DFT results

Formula  Symmetry  System  Method  Remark  Result
alpha-quartz SiO2  P3221  interstitial F next to interstitial H, net spin 1 μB at charge +1 and 0 μB at charge 0, in a metastable form at charge 0  DD-r2SCAN  from an extrapolated curve; such barriers missed their lab check, and real ones can be far lower  Eb,p (classical, CC diagram, q = 0 before capture) 0.02 eV
diamond cubic Si  -  tellurium-vacancy pair (Te_Si–Va_Si), total magnetic moment 2 μB for q = 0 and 1 μB for q = -1  r2SCAN meta-GGA  the spin is unsure; such barriers missed their lab check, and real ones can be far lower  electron capture barrier Eb (classical, CCD, initial charge state q = 0) 0.01 eV; Marcus electron-capture barrier, q = 0 0.01 eV; Marcus barrier height for hole trapping at the defect with charge -1 0.51 eV